Computed values

When ScInPo2 (P-3m1) is calculated with SCAN, the volume per atom is 32.8 Å³/atom.

When PbGeSeO6 (P312) is calculated with DFT (r2SCAN), the volume per atom is 12.9 Å³/atom.

When Ba2MnSe4 (Fmmm) is calculated with MACE-MPA-0 (machine-learned potential) (remark: not the ground state), the volume per atom is 28.9 Å³/atom.

We ran DFT (r2SCAN) on YSc3Pd8Cu4 (Immm) and found that its volume per atom is 15.7 Å³/atom.